First-principles data

LaRhSiN [P4/nmm]
functional: r2SCAN
bulk resistivity at room temperature: 40 micro-ohm cm

BaSrZn2SiGe [P3m1]
functional: r2SCAN
remark: doubtful
bulk resistivity at room temperature: 73 micro-ohm cm

Ru3Al5 [P2/m]
functional: r2SCAN
bulk resistivity at room temperature: 38 micro-ohm cm

ZrAuLi2 [Pmm2]
functional: r2SCAN
bulk resistivity at room temperature: 54 micro-ohm cm